Computed values

K2AuCuSe2 (space group C2/m) was studied in GGA-PBEsol, where its shear modulus (Hill average) equals 6.45 GPa, its Young's modulus (Hill average) equals 17.32 GPa, its Poisson's ratio (Hill average) equals 0.343, its longitudinal speed of sound in a polycrystal equals 2.441 km/s and its transverse speed of sound in a polycrystal equals 1.194 km/s.